When rutile-type silicon dioxide is calculated with DFT-LDA, the average electron effective mass is 0.46 m₀. When SiO2 (amorphous) is measured, the electron mass is 0.5 m_e (film, tunnelling effective mass, thermally grown thin oxide, Fowler-Nordheim tunnelling).